Within r2SCAN+rVV10, CsCuHgS₂ (#13) is found to have a 5p orbital population per Cs atom (occupied states) of 6.0, a centroid of the occupied Cs 5p PDOS (E_VBM = 0) of -8.47 eV, a 3d orbital population per Cu atom (occupied states) of 9.7, a centroid of the occupied Cu 3d PDOS (E_VBM = 0) of -1.60 eV, a 5d orbital population per Hg atom (occupied states) of 10 and a centroid of the occupied Hg 5d PDOS (E_VBM = 0) of -6.72 eV.

Within r2SCAN+rVV10, Ra₄AsI₅ (#71) is found to have an average Bader volume per Ra atom of 34.8 Å^3, an average Bader volume per As atom of 52.8 Å^3 and an average Bader volume per I atom of 56.9 Å^3.

C₁₂H₂₄N₂O₆S₂V (#1) was studied in r2SCAN+rVV10 shifted to the HSE06 gap, where its real part of the refractive index at 589 nm with the electric field 56° off the a axis equals 1.62, its n(589 nm) at 40° from the b axis equals 1.70 and its real part of the refractive index at 589 nm with the electric field 37° off the a axis equals 1.73.

ScTa₂Al₄ (#139) was studied in DFT (r2SCAN), where its DOS at EF with SOC equals 0.36 per eV per atom and its atomisation energy per atom including spin-orbit effects equals 5.16 eV/atom.

Within r2SCAN+rVV10, Ba₂Ca₂BiSbN (#107) is found to have a DOS at EF with SOC of 0.53 per eV per atom.

AgAu₂ (#63) was studied in DFT (r2SCAN), where its real part of the dielectric constant at a wavelength of 633 nm equals -14 and its ε″(633 nm) equals 2.2.

Within r2SCAN+rVV10, LiNbBr₆ (#148) is found to have a conduction-band density-of-states effective mass of 3.2 m_0, a conduction band effective density of states Nc at 300 K of 1.4e+20 cm^-3, an energy separation between the two lowest conduction bands of 0.15 eV, an effective hole mass of 1.1 m_0, a hole DOS mass mdh of 2.1 m_0 and a valence-band effective DOS at 300 K of 7.5e+19 cm^-3.

Within r2SCAN+U, CoV₂O₆ (#38) is found to have an energy above the convex hull of 84 meV per atom and a density of 3.19 g/cm³.